## HfO$_8$Zr$_3$ (I$\bar{4}$2m, No. 121)
LAK results
ΔE$_{mix}$ vs. P42/nmc HfO$_2$ and P42/nmc ZrO$_2$: 0.743 meV/atom